Simulation summary

According to HSE06, monoclinic HfBaAs2O8 [C2/m] (at 4 GPa) has a theoretical E_g (direct) of 6.075 eV. At the r2SCAN level, rhombohedral GaIn4NSb4 [R3m] (remark: without LO-TO splitting) shows a highest Γ-point phonon frequency of 506 1/cm. At the MACE-MPA-0+D3(BJ) (machine-learned potential) level, tetragonal Ba2RbSbO [P4/mmm] shows a volume per atom of 31.3 A^3/atom. At the LDA level, HfZrCO [P4/mmm] shows a single-crystal elastic constant C13 of 95.55 GPa, a single-crystal elastic constant C33 of 618.2 GPa, a single-crystal elastic constant C44 of 105.5 GPa, a Poisson's ratio (Voigt–Reuss–Hill average) of 0.268, a longitudinal acoustic velocity (polycrystalline average) of 6.539 km/s and an aggregate shear-wave velocity V_S of 3.682 km/s.